Calculated properties

Q: What does PET-OMAD-S (machine-learned potential) give for HfPtSi (space group Pnma)?
A: The G$_{Hill}$ is 93.21 GPa, the Hill-averaged Young's modulus is 239.9 GPa, the ν (Hill average) is 0.287, the longitudinal acoustic velocity (polycrystalline average) is 4.704 km s⁻¹, the aggregate shear-wave velocity V$_{S}$ is 2.572 km s⁻¹ and the elastic Debye temperature θ$_{D}$ is 340.4 K.

Q: What does PBEsol give for LuSF (space group P4/nmm)?
A: The theoretical lowest direct bandgap is 1.129 eV.

Task: estimate the r2SCAN result for SrLi$_{4}$P$_{2}$ (space group R$\bar{3}$m) (remark: doubtful: two programs disagree under PBEsol).
Answer: unit-cell parameter c 23.53 Å

Task: estimate the N12 result for Cu2ZnTiS4 (space group I-42m) (remark: without LO-TO splitting).
Answer: ω$_{max}$(Γ) 415 cm-1